Computed values

| Crystal | Space group | System | Method | Remark | Result |
|---|---|---|---|---|---|
| Pt2GeSi | P4mm | - | DFT-PBEsol | - | density of states within about 0.4 eV of the Fermi level 0.186 states/eV per atom |
| cubic potassium tetrahydroborate(110) | F-43m | film 7.1 angstroms in thickness | RPBE+D3 | - | electron affinity 1.44 eV |
| CoAg2Cu(110) | P4mm | film 7.7 angstroms in thickness | DFT-PBE | doubtful: it includes the strain energy of another functional's geometry | surface energy 1.19 J/m² |
| InGaS2 | R3m | sheet, 2 layers | PBE+D3(BJ) | - | cleavage energy 0.31 J/m² |